DFT results

We ran r2SCAN+rVV10 on K3YU2Se6 (C2/m) and found that its Se 4p electron count per atom (filled states) is 4.8 and its mean energy of the filled selenium 4p states measured from the valence band edge is -3.35 eV.
When ScB3O6 (C2, No. 5) is calculated with DFT-r2SCAN, the electron effective mass mn* (density of states) is 4.0 m_0, the NC (300 K) is 2e+20 per cm³, the CB1–CB2 separation is 0.67 eV, the mh is 2.5 m_0, the density of states effective mass of holes is 2.5 m_0 and the effective valence band density of states (300 K) is 1e+20 per cm³.